Calculated properties

Ti$_{3}$Ru$_{4}$Al, (100) film, approx. thickness: 9 Å, orientation: {110} (parent cubic basis), substitution: Ir for outermost Al
functional: DFT-r2SCAN
calculated band gap: 0.00 eV

Rb$_{3}$HCl$_{2}$, (11-20) film, approx. thickness: 9 Å, orientation: {110} (parent cubic basis), substitution: K for outermost Rb
functional: DFT-r2SCAN
conduction band minimum below the vacuum level: 0.62 eV